surface reaction CH2C(CH2)CH2O(ads) → tmm(ads) + O(ads) on Ru(0001), tmm: trimethylenemethane by r2SCAN+rVV10//rev-vdW-DF2 (remark: the same calculation in rev-vdW-DF2 missed its lab check) => forward barrier Ea,fwd, referenced to the adsorbed reactant 0.79 eV
decomposition of surface-bound CH3CH2I to surface-bound CH2CH2I and H on Mo(110) with 2.7 coadsorbed CH2CHCH2 per nm², 1.12 nm² cell by optB88-vdW//rev-vdW-DF2 (remark: the same calculation in rev-vdW-DF2 missed its lab check on clean surfaces' barriers; the barrier may be too high, as the path starts above the reactants' lowest state; the saddle is mainly another motion than the bond's breaking; further bonds break past the saddle) => forward barrier Ea,fwd, referenced to the adsorbed reactant 0.33 eV, activation barrier for the back reaction starting from separately adsorbed products 0.24 eV